When the gas-phase reaction ScBr → Sc + Br is calculated with PBE0-D3(BJ) (remark: not checked against measurements; a ground state's spin is unsure), the bond dissociation enthalpy at 298 K is 385.1 kJ/mol and the reaction entropy at 298 K and 1 bar is 103 J/(mol K).